{"compound": "Au2Tl2I3Br5", "space_group": "P1", "method": "r2SCAN+rVV10", "lowest q = 0 optical phonon frequency ν_opt (minus sign if imaginary) [cm^-1]": 24.58}
{"compound": "tetragonal Cs2SnCl5Br", "space_group": "I4mm", "method": "r²SCAN", "lowest q = 0 optical phonon frequency ν_opt (minus sign if imaginary) [cm^-1]": 44.06, "relative permittivity ε_r (electronic contribution, averaged over directions)": 2.802, "orientationally averaged refractive index in the long-wavelength limit": 1.674}